FeGaO3 (P63/mmc) by r2SCAN meta-GGA (remark: not the ground state; without LO-TO splitting) -> top zone-centre optical mode 677 cm-1
VFe₄Pd (F-43m), on the lattice of NbFe4Pd by DFT (PBEsol) (remark: doubtful; without LO-TO splitting) -> top zone-centre optical mode 370 cm-1
SrAg₅In (I-4m2) by DFT (PBEsol) (remark: without LO-TO splitting) -> top zone-centre optical mode 197 cm-1
Cd₃ZnSe₃Te (Cm), +1.5% uniaxial strain along [100] by DFT (PBEsol) (remark: without LO-TO splitting) -> top zone-centre optical mode 193 cm-1
Hg₂SnSiAs₄ (I-4) by DFT (PBEsol) (remark: without LO-TO splitting) -> top zone-centre optical mode 357 cm-1
Mg₄SnSe₂Te₃ (R3m), -1% biaxial strain in the (0001) plane by r2SCAN meta-GGA (remark: without LO-TO splitting) -> top zone-centre optical mode 297 cm-1
Li₅NBr₂ (Immm), at 12 GPa by DFT (PBEsol) (remark: without LO-TO splitting) -> top zone-centre optical mode 827 cm-1
Ba2HgIn (Fm-3m) by r2SCAN meta-GGA (remark: without LO-TO splitting) -> top zone-centre optical mode 85 cm-1